hybrid DFT (HSE06) run on Sr4Mn3O9 (No. 8) finished: bandgap calculated with the HSE06 hybrid functional = 2.91 eV
hybrid DFT (HSE06) run on Na3Cr4O8 (No. 166) finished: bandgap calculated with the HSE06 hybrid functional = 1.15 eV